DFT results

ωB97M-V//ωB97X-D3(BJ) gives the gas-phase dissociative ionization e⁻ + SiF3(OMe) → SiF2(OMe) + F⁺ + 2 e⁻ (remark: not checked against measurements) a 0 K thermochemical limit for the reaction of 24.48 eV.

B2GP-PLYP-D3(BJ)//ωB97X-D3(BJ) predicts that the dissociative attachment process e + CrO2Cl(NH2) → Cl⁻ + CrO2(NH2) in the gas phase (remark: not checked against measurements; the double hybrid and the other functionals disagree; spin-contaminated) has a 0 K thermochemical limit for the reaction of 1.99 eV.

B2GP-PLYP-D3(BJ)//ωB97X-D3(BJ) gives the gas-phase dissociative ionization e⁻ + GaPhCl2 → GaPhCl + Cl⁺ + 2 e⁻ (remark: not checked against measurements) a 0 K thermochemical limit for the reaction of 17.29 eV.

PBE0-D3(BJ)//ωB97X-D3(BJ) predicts that the gas-phase ion-pair formation e⁻ + MoO(NH2)2 → Mo(NH2)2⁺ + O⁻ + e⁻ (remark: not checked against measurements; a ground state's spin is unsure) has a 0 K thermochemical limit for the reaction of 11.66 eV.

CCSD(T)//ωB97X-D3(BJ) gives the gas-phase dissociative electron attachment e⁻ + SiH(NHMe) → Si(NHMe)⁻ + H (remark: not checked against measurements; a ground state's spin is unsure) a 0 K thermochemical limit for the reaction of 3.16 eV.

B2GP-PLYP-D3(BJ)//ωB97X-D3(BJ) gives the gas-phase dissociative electron attachment e⁻ + CH2=NH → CH2 + NH⁻ (parent molecule: methanimine) (remark: not checked against measurements) a 0 K thermochemical limit for the reaction of 6.36 eV.

ωB97M-V//ωB97X-D3(BJ) gives the gas-phase dissociative electron attachment e⁻ + Se(vinyl)Cl → SeCl⁻ + C2H3 (remark: not checked against measurements) a 0 K thermochemical limit for the reaction of 0.61 eV.

PBE0-D3(BJ)//ωB97X-D3(BJ) gives the gas-phase dissociative ionization e⁻ + SnMe3(O2CH) → SnMe3⁺ + O2CH + 2 e⁻ (remark: not checked against measurements) a 0 K thermochemical limit for the reaction of 10.37 eV.

ωB97M-V//ωB97X-D3(BJ) gives the gas-phase dissociative electron attachment e⁻ + Ti(OiPr) → Ti + OiPr⁻ (remark: not checked against measurements; a ground state's spin is unsure) a 0 K thermochemical limit for the reaction of 2.15 eV.

CCSD(T)//ωB97X-D3(BJ) gives dissociative electron capture by gaseous AlH3(PH3) to form the AlH3⁻ anion and neutral PH3 (remark: not checked against measurements) a 0 K thermochemical limit for the reaction of 0.18 eV.

CCSD(T)//ωB97X-D3(BJ) predicts that dissociative electron capture by gaseous Mo(CO)2(NH3) to form the Mo(CO)(NH3)⁻ anion and neutral CO (remark: not checked against measurements; some of this molecule's thresholds have a large triples correction; a ground state's spin is unsure) has a 0 K thermochemical limit for the reaction of 1.26 eV.

ωB97M-V//ωB97X-D3(BJ) predicts that the gas-phase dissociative electron attachment e⁻ + SiPh(OMe)3 → SiPh(OMe)2 + OCH3⁻ (remark: not checked against measurements) has a 0 K thermochemical limit for the reaction of 3.83 eV.

CCSD(T)//ωB97X-D3(BJ) predicts that the gas-phase dissociative ionization e⁻ + BH3(OMe2) → BH3⁺ + Me2O + 2 e⁻ (remark: not checked against measurements) has a 0 K thermochemical limit for the reaction of 12.78 eV.

PBE0-D3(BJ)//ωB97X-D3(BJ) predicts that the gas-phase dissociative ionization e⁻ + n-C3F7 → C2F4 + CF3⁺ + 2 e⁻ (parent molecule: heptafluoropropyl radical) (remark: not checked against measurements) has a 0 K thermochemical limit for the reaction of 10.80 eV.

B2GP-PLYP-D3(BJ)//ωB97X-D3(BJ) predicts that the gas-phase dissociative ionization e⁻ + SeEtCl → SeCl + C2H5⁺ + 2 e⁻ (remark: not checked against measurements) has a 0 K thermochemical limit for the reaction of 10.63 eV.

PBE0-D3(BJ)//ωB97X-D3(BJ) predicts that the reaction Zn(OAc)2(g) + e⁻ → Zn(OAc)⁺(g) + OAc⁻(g) + e⁻ (remark: not checked against measurements) has a 0 K thermochemical limit for the reaction of 9.20 eV.